LDA run on FeCoNi in #44, (1 0 0)-oriented surface, 3.6 Å film finished: surface energy = 3.00 J m⁻²
PET-MAD-S 1.6 (machine-learned potential) run on beta-Ag2Te in #14, (0 1 0)-oriented surface, 4.5 Å film finished: surface energy = 0.28 J m⁻²
PBE+U run on CrF2 in #14, (0 1 0)-oriented surface, 4.6 Å film finished: surface energy = 0.82 J m⁻²
PBE run on BaSrHgAs2 in #156, (11-20)-oriented surface, 9.2 Å film (remark: doubtful: it includes the strain energy of another functional's geometry) finished: surface energy = 0.28 J m⁻²